DFT results

Q: What does B3LYP-D4/C-PCM with no outer waters give for aqueous [RuO2(C2O4)(H2O)] (trigonal bipyramidal, triplet, ligand bound by 2 carboxyl O; ligand, in any protonation state: oxalate)?
A: The minimum Ru–O_carboxyl bond distance is 1.935 angstrom, the Ru–O(ligand carboxyl) bond length (max.) is 2.009 angstrom, the Ru–O(oxido) bond length is 1.699 angstrom and the Ru–OH2 bond length is 2.102 angstrom.